Computed values

| Crystal | Space group | Case | Theory | Remark | Result |
|---|---|---|---|---|---|
| Ir2PtSi4Ti | #6 | 10 GPa | DFT-LDA | - | theoretical energy gap 0.00 eV |
| GeSi3 | R-3m | - | DFT (PBEsol) | - | bulk modulus K 88 GPa |
| Fe3MnPd2Pt2 | #47 | - | DFT (PBE) | - | net magnetic moment μ 1.67 μB/atom |
| rhombohedral KNbO3 | #160 | - | hybrid DFT (HSE06) | - | theoretical smallest direct gap 4.934 eV |
| ReS2Te2Zr | #187 | lattice parameters set to MoReS2Te2 values | optB88-vdW | - | density of states within about 0.2 eV of the Fermi energy 0.947 states/eV per atom |
| Ge3N8Zr3 | #44 | uniaxial ε_[001] = +2%, ε_⊥ = 0 | DFT (PBEsol) | doubtful | hole conductivity effective mass (directional harmonic mean) 2.383 m_0 |
| CoNiIn | P3m1 | - | LAK | - | density of states within about 0.2 eV of the Fermi energy 0.503 states/eV per atom; spin polarization ratio near the Fermi energy -36.90 %; largest on-site spin moment 1.616 μB |
| MoS6W2 | - | atomically thin sheet | DFT (r2SCAN) | - | EA 3.95 eV |
| MgZnO2 | P3m1 | +1.6% uniaxial strain along [0001] | DFT (PBE) | without LO-TO splitting | ω_max(Γ) 513 cm^-1 |
| HfSi8Ti2Zr | #21 | strained +2.4% in shear between [100] and [001] | DFT (PBEsol) | - | density of states within about 0.4 eV of the Fermi energy 0.342 states/eV per atom; energy relative to the unstrained structure 2.904 meV atom⁻¹; shearing stress 2.585 GPa |
| NiAs-type STi | - | - | DFT (PBE) | - | density of states within about 0.2 eV of the Fermi energy 0.610 states/eV per atom; Fermi-surface average of v_F 2.679 10⁵ m/s; total energy with respect to the R-3m structure -88.18 meV atom⁻¹ |
| HfO6SnSr2 | #83 | 4 GPa | DFT (PBEsol) | - | relative volume variation -2.356 % |